CsAlO2 (Fd-3m)
functional: r2SCAN+rVV10
density: 4.80 g/cm³
energy above competing phases: -167 meV/atom
cohesive energy: 5.39 eV/atom